compound  symmetry  functional  result
BiAsF6  R3  vdW-DF-cx  density 4.54 g/cm³; energy above competing phases 106 meV/atom
RbGaF4  P4/mbm  HSE  calculated band gap 8.03 eV